- Sn2Te3 (R-3m): rVV10 density of states within about 0.2 eV of the Fermi level 0.505 states/eV per atom
- SiSn (P6₃/mmc): PBEsol density of states within about 0.2 eV of the Fermi level 0.515 states/eV per atom, mean Fermi velocity 10.66 10⁵ m/s, energy relative to the P3m1 structure 179.8 meV/atom
- WSi (P213), on the lattice of CrSi: MS2 density of states within about 0.2 eV of the Fermi level 0.463 states/eV per atom
- Nb2Mo3 (C2/m): PBEsol density of states within about 0.2 eV of the Fermi level 0.572 states/eV per atom
- intermetallic Pd₆NiAl (P4/mmm): PBEsol density of states within about 0.2 eV of the Fermi level 1.382 states/eV per atom
- Ti4MoGeSi2 (Imm2), +1.2% biaxial strain in the (001) plane: HISS density of states within about 0.2 eV of the Fermi level 0.442 states/eV per atom, energy relative to the unstrained cell 2.631 meV/atom, mean in-plane stress, positive in tension 2.258 GPa
- palladium platinum antimonide PdPt₂Sb₂ (R-3m), under uniaxial strain of +2% in the [11-20] direction: PBEsol density of states within about 0.2 eV of the Fermi level 0.367 states/eV per atom, energy relative to the unstrained cell 1.437 meV/atom, uniaxial stress, positive in tension 1.159 GPa
- Y2Pt5Si2 (P4/mmm): rev-vdW-DF2 (remark: doubtful) density of states within about 0.2 eV of the Fermi level 0.375 states/eV per atom